Computed values

[r²SCAN+D4] LaSiBr in P-3m1: net spin moment = 0.00 μB per atom
[r²SCAN+rVV10] W2B (tungsten boride) in I4/mcm: net spin moment = 0.00 μB per atom
[r2SCAN meta-GGA] BaGaSiH in P3m1: net spin moment = 0.00 μB per atom
[r²SCAN+rVV10] La3TlO (lanthanum thallium oxide) in Pm-3m: net spin moment = 0.00 μB per atom
[r²SCANh] Ga15SbN16 in P3m1: net spin moment = 0.00 μB per atom
[r²SCAN+rVV10] La-Rh-In compound LaRhIn2 in Cmcm: net spin moment = 0.00 μB per atom
[r2SCAN meta-GGA] YMg2Ge2 (yttrium magnesium germanide) in P4/mmm: net spin moment = 0.00 μB per atom
[r²SCAN+rVV10] AlB2-type ZrB2: net spin moment = 0.00 μB per atom
[r²SCAN+rVV10] Ba2AuO2I in R-3m: net spin moment = 0.00 μB per atom
[r2SCAN meta-GGA] ThMg2Ge2 (thorium magnesium germanide) in P4/mmm: net spin moment = 0.00 μB per atom